Calculated properties

non-crystalline O$_{75}$W$_{25}$, copper interstitial
functional: HSE06
remark: this method failed its lab check; a learned potential made the glass; the carrier often lies away from the defect
standard deviation of the (+3/+2) charge transition level above the VBM across sites: 0.43 eV

non-crystalline O$_{66.67}$Hf$_{16.67}$Si$_{16.67}$, substitutional nickel impurity at the hafnium site
functional: HSE06
remark: this method failed its lab check; a learned potential made the glass
standard deviation of the (-1/-2) charge transition level above the VBM across sites: 0.40 eV
standard deviation of the (-2/-3) charge transition level above the VBM across sites: 0.28 eV

amorphous InGaZnO4, Mo on In's site
functional: HSE06
remark: this method failed its lab check; a learned potential made the glass; often metastable
standard deviation of the (+2/+1) charge transition level above the VBM across sites: 0.46 eV
standard deviation of the (+1/0) charge transition level above the VBM across sites: 0.29 eV
standard deviation of the (+2/0) charge transition level above the VBM across sites: 0.31 eV

non-crystalline Al$_{42.86}$O$_{42.86}$N$_{14.29}$, nitrogen-on-oxygen antisite
functional: HSE06
remark: this method failed its lab check in oxides; a learned potential made the glass
standard deviation of the (0/-1) charge transition level above the VBM across sites: 0.24 eV